Simulation summary

formula	symmetry	case	method	remark	result
In3GaP4	Pm-3m, #221	-	optB88-vdW	-	E_f 0.01 eV atom⁻¹
Zr3TiNb2N6	P1, #1	-	r²SCAN	-	cell parameter a 3.160 Å; length of lattice vector b 5.525 Å; lattice parameter c 8.324 Å
La3InO	R-3m, #166	thallium atom occupying an indium lattice site (Tl_In), 1 in 7	r2SCAN-L	doubtful: it includes the strain energy of another functional's geometry	substitution energy 0.38 eV
Ga5PAs2Sb2	Cm, #8	-	r²SCAN	-	hole effective mass (harmonic mean over directions) 0.102 m_0
tetragonal PbTiO3	P4mm, #99	hydrogen atom occupying an oxygen lattice site (H_O) (1-fold site), 1 in 18	r2SCAN+rVV10	doubtful	net magnetic moment of the simulation cell (spin only) 0.333 Bohr magnetons; max. atomic spin moment ms 0.151 Bohr magnetons
LaIr2O6	P-31m	-	r²SCAN	-	atomic volume 13.7 Å^3/atom
NaAlSi	P4/nmm	(100) surface, 10.3 Å film	r2SCAN+D3(BJ)	doubtful: it includes the strain energy of another functional's geometry	specific surface energy 0.87 J/m^2
NiCuAl2	Cm, #8	-	r²SCAN	-	cell parameter a 4.714 Å; length of lattice vector b 2.721 Å; lattice parameter c 8.295 Å